First-principles data

lanthanum silver oxysulfide [P4/nmm, tetragonal], Va_La defect by r²SCAN with HSE06 band edges (remark: The perfect crystal gains by a distortion that a defect or a carrier set off in another calculation, so it is probably unstable at 0 K, and these numbers are for the undistorted form) => transition level ε(0/-) measured from the VBM 0.02 eV, transition level ε(0/-) measured down from the CBM 2.35 eV, transition level ε(-/2-) measured from the VBM 0.08 eV, transition level ε(-/2-) measured down from the CBM 2.29 eV, transition level ε(2-/3-) measured from the VBM 0.19 eV, transition level ε(2-/3-) measured down from the CBM 2.19 eV
bismuth platinate [Fd-3m, cubic], Bi_i defect by r²SCAN with HSE06 band edges (remark: further charges may be stable) => unpaired-spin count for q = +3 0.00, unpaired-spin count for q = +2 1, unpaired-spin count for q = +1 2